DFT results

gas-phase abstraction Mo((CH3)3CN)2Cl2 + SiH3 → Mo((CH3)3CN)2Cl + SiH3Cl
functional: ωB97X-D3(BJ)
reaction entropy ΔS_r (298 K, 1 bar): 16.9 J/(mol K)
ΔZPE of reaction: 7.8 kJ mol⁻¹

gas-phase ligand exchange PtH(CH3)2Cp + SiH4 → PtH2(CH3)Cp + SiH3CH3
functional: ωB97X-D3(BJ)
reaction entropy ΔS_r (298 K, 1 bar): 8.7 J/(mol K)
ΔZPE of reaction: 3.0 kJ mol⁻¹

the gas-phase protolysis AlHCl2 + H2 → AlH2Cl + HCl
functional: ωB97X-D3(BJ)
reaction entropy ΔS_r (298 K, 1 bar): 20.9 J/(mol K)
ΔZPE of reaction: 3.5 kJ mol⁻¹

the gas-phase ligand exchange SiHF3 + BH3 → SiH2F2 + BH2F
functional: ωB97X-D3(BJ)
reaction entropy ΔS_r (298 K, 1 bar): 18.7 J/(mol K)
ΔZPE of reaction: 3.6 kJ mol⁻¹

the gas-phase protolysis InH(CH3)2 + H2 → InH2(CH3) + CH4
functional: ωB97X-D3(BJ)
reaction entropy ΔS_r (298 K, 1 bar): 13.6 J/(mol K)
ΔZPE of reaction: 13.4 kJ mol⁻¹

vapor-phase conversion of SiH2Cl2 and GeH3 into SiH2Cl and GeH3Cl by an abstraction mechanism
functional: ωB97X-D3(BJ)
reaction entropy ΔS_r (298 K, 1 bar): 9.5 J/(mol K)
ΔZPE of reaction: 1.3 kJ mol⁻¹

gas-phase reaction Ga(SiH3)3 → Ga(SiH3)2 + SiH3
functional: PBE0-D3(BJ)
remark: not checked against measurements
ΔrS(298 K, 1 bar): 163 J/(mol K)

the gas-phase protolysis BBr3 + (CH3)3CNH2 → BBr2NHC(CH3)3 + HBr
functional: ωB97X-D3(BJ)
reaction entropy ΔS_r (298 K, 1 bar): -24.4 J/(mol K)
ΔZPE of reaction: -7.6 kJ mol⁻¹

homogeneous gas reaction in which TaH3F2 and SiH4 swap ligands to yield TaH4F and SiH3F
functional: ωB97X-D3(BJ)
reaction entropy ΔS_r (298 K, 1 bar): 28.0 J/(mol K)
ΔZPE of reaction: -3.9 kJ mol⁻¹

gas-phase protolysis Rh(CH2CHCHCH2)Cp + HCl → Rh(CH2CHCHCH2)Cl + CpH
functional: ωB97X-D3(BJ)
reaction entropy ΔS_r (298 K, 1 bar): 43.8 J/(mol K)
ΔZPE of reaction: 6.9 kJ mol⁻¹

gas-phase protolysis PtH2(CH3)Cp + H2 → PtH3Cp + CH4
functional: ωB97X-D3(BJ)
reaction entropy ΔS_r (298 K, 1 bar): 34.2 J/(mol K)
ΔZPE of reaction: 13.8 kJ mol⁻¹